crystal  system  method  length of the Rh–N bond that is cleaved in the reaction [Å]  Mayer bond order of the Rh–N bond broken in the reaction  length of the H–Br bond that is cleaved in the reaction [Å]  Mayer bond order of the H–Br bond broken in the reaction  Rh-Br bond distance (bond that forms during the reaction) [Å]  rhodium-bromine bond order from Mayer analysis for the bond that the reaction forms
the product complex of the gas-phase protolysis Rh(Me-amd)(CO)2 + HBr → RhBr(CO)2 + HMe-amd  singlet; HMe-amd: N,N'-dimethylacetamidine, Me-amd: N,N'-dimethylacetamidinate  ωB97X-D3(BJ)  2.09  0.37  2.96  0.00  2.46  0.76